SevenNet-l3i5 (machine-learned potential) run on Hf2ZrSe4S2, sheet (remark: doubtful: the cell and its end members may not have kept one structure) finished: E_mix (reference: Hf₂ZrSe₆ and Hf₂ZrS₆ sheets of the same type) = 1.403 meV per atom
PBE run on Hf2ZrSe2S4, sheet (remark: doubtful: it includes the strain energy of another functional's geometry) finished: E_mix (reference: Hf₂ZrSe₆ and Hf₂ZrS₆ sheets of the same type) = -0.736 meV per atom